Simulation summary

compound	symmetry	system	theory	remark	total spin magnetic moment of the cell [Bohr magnetons]	maximum spin magnetic moment on a single atom [Bohr magnetons]
In8As5Sb3	Pm	Ti substituting for In (site 8 of 8), 1 in 16	LDA	doubtful: the moment doesn't fit the electron count, so bands are partly filled on this k-mesh	0.778	0.814